Measurements on Ta2B (I4/mcm) find a density of 15.18 g/cm³ (C16, tetragonal, calculated from the unit cell).
Task: estimate the r²SCAN result for Ta2B (I4/mcm).
Answer: D_calc 15.20 g/cm3, E_compound − E_competing phases 33 meV/atom, E_coh per atom 7.95 eV/atom and total density of states (TDOS) at EF 0.44 per eV per atom

Q: What does r²SCAN+rVV10 give for Y₄Sb₃S (R3̄m, #166)?
A: The formation enthalpy is -1.60 eV/atom.

Task: estimate the PBEsol, with HSE06's band energies result for AlZn₂CuTe₄ (I4̄2m, #121).
Answer: weighted electron mobility 59 cm2/V·s and μe ∥ c in a uniaxial crystal 1200 cm2/V·s

Q: What does GGA-PBEsol give for the (121) surface of Nb5Ge4 (Pnma)?
A: The E_surf is 1.79 J/m².

Task: estimate the Meep, on PBEsol result for CoScGe (Pnma, #62) (gap: HSE06, wavelength: 365, period: 100, width: 30, height: 150).
Answer: polarization extinction ratio (PER) of the wire grid at 365 nm 26.5 dB and wire-grid polarizer transmittance at 365 nm 65 %

Task: estimate the full matrix elements in PBEsol, on HSE06's bands result for Ir₂CaP₂ (P3₂21, #154) (remark: not converged).
Answer: electron mobility calculated with full electron–phonon matrix elements 52 cm2/V·s and hole mobility calculated with full matrix elements 58 cm2/V·s

Q: What does HSE give for HoSeF (Pnma, #62) (remark: 4f levels left out)?
A: The calculated Eg (direct) is 4.19 eV.

Q: What does full matrix elements in PBEsol, on HSE06's bands give for 2H-tungsten disulphide (P6₃/mmc, #194) (carriers: both)?
A: The electron mobility calculated with full electron–phonon matrix elements is 200 cm2/V·s and the hole mobility calculated with full matrix elements is 690 cm2/V·s.

Task: estimate the r²SCAN result for Ga₃Pd₂Pr (P6/mmm, #191).
Answer: D_calc 8.64 g/cm3, E_compound − E_competing phases 19 meV/atom and total density of states (TDOS) at EF 0.36 per eV per atom

Task: estimate the r²SCAN result for Ga₃Zn₂Ni₇ (Fmmm, #69).
Answer: average volume per atom 11.5 Å³ per atom

Q: What does r²SCAN give for Ca3Rh2Bi3 (Cmcm)?
A: The middle principal plasma frequency normalised by the highest is 0.60, the solar-weighted absorptance of a planar surface is 53 %, the daylight transmittance at a film thickness of 10 nm is 38 %, the plasmonic quality factor −ε1/ε2 at 633 nm is 0.00, the 633 nm reflectivity is 47 % and the polarised reflectance contrast ΔR at 633 nm is 9 points.

Q: What does HSE give for high-temperature monoclinic bismuth(III) phosphate?
A: The calculated Eg (direct) is 5.52 eV.

Task: estimate the r²SCAN result for V₃ZrO₉ (C2/c, #15).
Answer: average volume per atom 17.0 Å³ per atom

Q: What does Boltzmann equation in r²SCAN+rVV10 give for MgCdTeS (R3m)?
A: The coherence fraction κC/(κP + κC) at 300 K from r2SCAN BTE calculations is 1.14 %, the ratio of the largest to the smallest principal lattice thermal conductivity at 300 K in r2SCAN with van der Waals interactions is 1.5, the vdW-corrected r2SCAN phonon thermal conductivity κph in the direction of poorest heat conduction at 300 K is 5.22 W/m-K, the average frequency-normalised phonon broadening at 300 K from r2SCAN including dispersion interactions is 1.4 % and the direction-averaged lattice contribution to the thermal conductivity at 300 K from Boltzmann transport theory at the r2SCAN level is 6.97 W/m-K.

Q: What does r²SCAN+DMFT at 600 K with no U on the anions give for vanadium monoxide (Pmmn, #59)?
A: The photon energy at which an insulator's DMFT absorption coefficient reaches 5 μm⁻¹ is 2.4 eV, the solar absorptance αs of a 200 nm thick film (DMFT) is 25.3 %, the DMFT-calculated linear absorption coefficient for 633 nm light is 1.0 per μm, the DMFT-calculated reflectivity R at λ = 633 nm is 20 % and the paramagnetic band gap in the DMFT optical calculation is 2.0 eV.

Q: What does r²SCAN give for CrAlMgO₄ spinel (Imma, #74)?
A: The average volume per atom is 9.9 Å³ per atom.

Task: estimate the r²SCAN result for AlMgDy (P6̄2m, #189).
Answer: K0 61 GPa

Q: What does r²SCAN give for CdNa₂SiO₄ (I4̄2m, #121)?
A: The average volume per atom is 13.5 Å³ per atom.

Q: What does r²SCAN give for the (010) surface of FeCo2B (Pnma)?
A: The E_surf is 2.80 J/m².

Task: estimate the Boltzmann equation in the hybrid HSE06 result for ZnCdMg₂O₄ (Pmn2₁, #31) (temperature: 300).
Answer: average lattice thermal conductivity at 300 K (HSE06) 17.72 W/m-K, LTC in the most thermally resistive direction at 300 K from the phonon Boltzmann equation at the HSE06 level 13.92 W/m-K, lattice thermal conductivity anisotropy ratio κ_max/κ_min at 300 K (BTE, HSE06) 1.61, average fractional linewidth Γ/ω at T = 300 K from the HSE06 phonon BTE 0.90 % and off-diagonal share of the lattice thermal conductivity at 300 K in an HSE06 BTE calculation 1.00 %

Task: estimate the strained cells' stresses (r²SCAN) result for SrAgTeF (P4/nmm).
Answer: longitudinal elastic stiffness given to AMSET 82 GPa

Task: estimate the HSE result for silver titanate (C2/c, #15).
Answer: calculated band-gap energy 2.54 eV

Task: estimate the r²SCAN+rVV10 result for Nb₂Se (P4/nmm, #129).
Answer: middle principal plasma frequency normalised by the highest 1, solar-weighted absorptance of a planar surface 44 %, daylight transmittance at a film thickness of 10 nm 27 %, plasmonic quality factor −ε1/ε2 at 633 nm 0.00, 633 nm reflectivity 52 % and polarised reflectance contrast ΔR at 633 nm 5 points

Task: estimate the r²SCAN result for MgY₃N (Pm3̄m, #221).
Answer: formation enthalpy -0.83 eV/atom